{"formula": "solid Ag2(thd)2(PEt3)2", "case": "P-1 molecular crystal with 2 formula units in the primitive unit cell", "xc": "rev-vdW-DF2", "closest intermolecular Ag···C contact [Å]": 3.59}